DFT results

Within optB88-vdW, monoclinic Si5C3SnGe (space group Cm, monoclinic) (remark: doubtful: it includes the strain energy of another functional's geometry) is found to have a ΔE_mix vs. Imm2 Si5C3Ge2 and Imm2 Si5C3Sn2 of 17.41 meV/atom.